| formula | symmetry | case | method | remark | result |
|---|---|---|---|---|---|
| V2Sn2S5Se3 | Cm | sheet, 2 layers | HSE06+D3(BJ) | - | calculated energy band gap 0.00 eV |
| Co13Ga3 | Amm2 | - | r²SCAN | - | density of states N(E) averaged over approximately EF ± 0.4 eV 0.683 states/eV per atom; near-EF spin polarization -56.38 %; largest atomic spin magnetic moment 1.807 μB |
| Ni5O8 | C2/m | - | HSE06 | not the ground state | calculated maximum bandgap in the neighbourhood of the Fermi energy 1.631 eV; calculated E_LUMO − E_HOMO 1.631 eV; largest atomic spin magnetic moment 1.680 μB |
| tetragonal MoCo3Ni4 | I4/mmm | (100)-oriented surface, 6.9 Å slab | HSE06 | - | calculated energy band gap 0.00 eV |